Calculated properties

We ran rVV10 on CoCuSn2 [P-3m1] and found that its density of states within about 0.4 eV of the Fermi level is 0.650 states/eV per atom.
We ran r2SCAN+D3(BJ)-ATM on Pt$_{2}$CuGa [Fmmm] and found that its volume is 13.8 Å³ per atom.
When BaPdZnGa [R3m] is calculated with DFT-PBEsol (remark: doubtful), the Drude plasma energy (along c) is 2.527 eV and the resistivity times mean free path, ρλ (along c) is 39.92 10⁻¹⁶ Ω m².
We ran DFT-HSE06 on ZrGe [Cmcm] and found that its density of states within about 0.2 eV of the Fermi level is 0.278 states/eV per atom and its mean Fermi velocity is 4.646 10⁵ m/s.